First-principles data

1. an O vacancy with added 2 F near the interface of amorphous HfO2 on amorphous SiO2, 2.0 Å into the amorphous HfO2 from interface 1: r2SCAN meta-GGA (remark: one site in one model; a nearby site is lower; a lower state of another sort isn't counted; not checked against measurements) binding energy against dissociation into 2 free F atoms (positive = bound), with charge +1 conserved 9.69 eV
2. V_As–2F complex near the Al2O3/Ga-terminated GaAs(001) interface, 1.7 Å into the GaAs from interface 1, the upper cation-terminated (001) face of GaAs against Al2O3: HSE06 hybrid DFT (remark: one site in one model; the defect moves or rebonds away from this site; includes a wider rearrangement of the stack; a lower state of another sort isn't counted; not checked against measurements) binding energy against dissociation into 2 free F atoms (positive = bound), with charge +1 conserved 9.60 eV, E_b(2 F), free-atom reference, positive if bound, E_F at E_V(GaAs) 9.60 eV, dissociation energy into 2 free F atoms, Fermi level at midgap of GaAs 9.60 eV
3. near-interfacial V_O defect containing 2 added F atoms, a-HfO2 on a-In2O3, 2.0 Å into the amorphous HfO2 from interface 1: HSE06 hybrid DFT (remark: one site in one model; a lower state of another sort isn't counted; a lower structure may be missing; not checked against measurements) total energy gain from adding 2 free F atoms, with the Fermi level at the top of the valence band of amorphous In2O3 5.14 eV
4. near-interfacial V_O defect containing 2 added F atoms, a-HfO2 on a-InGaZnO4, 2.0 Å into the amorphous InGaZnO4 from interface 2: r2SCAN meta-GGA (remark: one site in one model; a nearby site is lower; a lower state of another sort isn't counted; a lower structure may be missing; not checked against measurements) total binding energy with respect to 2 isolated F atoms (positive = stable), Fermi level at the a-InGaZnO4 conduction band edge 8.26 eV
5. near-interfacial V_O defect containing 2 added F atoms, a-La2O3 on a-SiO2, 1.8 Å into the amorphous La2O3 from interface 1: r2SCAN meta-GGA (remark: one site in one model; a lower electronic state wasn't relaxed; includes a wider rearrangement of the stack; not checked against measurements) binding energy against dissociation into 2 free F atoms (positive = bound), with charge 0 conserved 14.70 eV, total binding energy with respect to 2 isolated F atoms (positive = stable), Fermi level at the a-La2O3 conduction band edge 14.70 eV
6. O vacancy with added 2 F near the interface of SiO2 on the polar faces of 4H-SiC, 3.1 Å into the amorphous SiO2 from interface 1, the Si face, (0001), of 4H-SiC against SiO2: HISS (remark: one site in one model; its depth differs with its charge; not checked against measurements) binding energy against dissociation into 2 free F atoms (positive = bound), with charge 0 conserved 11.59 eV, binding energy (positive if bound) relative to 2 free F atoms (Fermi level at the VBM of 4H-SiC) 9.60 eV, binding energy (positive if bound) relative to 2 free F atoms (Fermi level at mid-gap of 4H-SiC) 11.59 eV, binding energy (positive if bound) relative to 2 free F atoms (Fermi level at the CBM of 4H-SiC) 11.59 eV